First-principles data

HSE12s+SOC gives Ti$_{3}$Cu$_{2}$ (space group No. 139) (keeping the Zr$_{3}$Cu$_{2}$ lattice) a theoretical band gap of 0.00 eV.
PBEsol0 gives HgB$_{2}$C$_{8}$N$_{8}$ (space group No. 164) a theoretical band gap of 7.15 eV.
DFT (LDA) predicts that HgBe$_{3}$S$_{2}$Se$_{2}$ (space group No. 25) (biaxially strained by +1.6% in the (001) plane) has a theoretical band gap of 1.55 eV.
DFT-HSE06 gives ordered SrTe$_{0.25}$Se$_{0.75}$ (space group No. 166) a theoretical band gap of 2.55 eV.